Computed values

Calculations on KHSe₃ (100) (space group P1̄, triclinic) (d_slab = 18.9 Å) with BEEF-vdW yield an ionization potential of 5.01 eV.

With PBEsol, we obtain for Fe₅Ni₄Ir₂Ga (space group P1, triclinic) a formation energy of -0.09 eV per atom.

Calculations on an As-for-P substitution (AsP) (next to 2 Hf and 4 Zr) in ordered Hf₀.₂₅Zr₀.₇₅P (space group Pm3̄m, cubic) (sublattice concentration 1/16) with mBEEF (remark: doubtful: it includes the strain energy of another functional's geometry) yield a substitution energy of 0.49 eV.

Calculations on the (100) surface of GdCuO3 (space group Pnma) (12.5 Å film) with HISS yield an ionization potential of 7.29 eV.

With rVV10, we obtain for PtV₂Se₆ (space group C2/m, monoclinic) a formation energy of -0.51 eV per atom.

Calculations on Sc₅FeZn₄ (space group P4/mmm, tetragonal) with PBEsol yield a formation energy of -0.33 eV per atom.

Calculations on Pt₂NiPdS₈ (space group P1̄, triclinic) with r2SCAN+D3(BJ) yield a bulk modulus of 47 GPa.

With TASK, we obtain for a neutral S-site vacancy (VS) in NaPdPS₄ (space group Fmmm, orthorhombic) (28-atom supercell) a calculated widest gap near the Fermi level of 1.508 eV and a calculated gap between filled and empty levels of 1.508 eV.

With r2SCAN, we obtain for In₃Sn (111) (space group Pm3̄m, cubic) (d_slab = 5.4 Å) (remark: doubtful) a work function of 4.10 eV.

Calculations on a neutral Ge-on-In antisite defect (GeIn) in InNiGe (space group F4̄3m, cubic) (24-atom supercell) with LDA yield a density of states within about 0.4 eV of the Fermi level of 0.388 states/eV per atom.

Calculations on WP₂ (100) (space group Cmc2₁, orthorhombic) (d_slab = 9.5 Å) with HISS yield a density of states within about 0.2 eV of the Fermi level of 0.374 states/eV per atom.

Calculations on a neutral Al-site vacancy (VAl) in Y₃Au₂Al (space group P4/mmm, tetragonal) (24-atom supercell, elemental reference states) with TM (remark: doubtful: it includes the strain energy of another functional's geometry) yield a formation energy of 1.63 eV.

Calculations on CsMgI₃ (101̄0) (space group P6₃/mmc, hexagonal) (d_slab = 21.1 Å) with sX-LDA yield an ionization potential of 5.91 eV.

With SCAN, we obtain for GeSiN2O (space group Cc) a median energy of the optical transitions of 10.52 eV.

With rVV10, we obtain for a free-standing 2D crystal of HfTeSe₄ (space group C2/m, monoclinic) (3 ML) an electron affinity of 4.94 eV.

Calculations on a Sn-for-Ti substitution (SnTi) (3-fold site) in Ti₃AlC₂ MAX phase (sublattice concentration 1/24) with r2SCAN yield a substitution energy of 4.03 eV.